Calculated properties

compound & space group & system & functional & remark & result \\
\hline
CCo$_2$Se & Pmn2$_1$ & (100) facet, thickness t = 4.2 Å & PW91 & doubtful: it includes the strain energy of another functional's geometry & surface energy 1.11 J/m² \\
HfSTe$_3$W & - & Ta$_\text{Hf}$ in a sheet, with 25% tantalum & r2SCAN & doubtful & work function φ 5.04 eV \\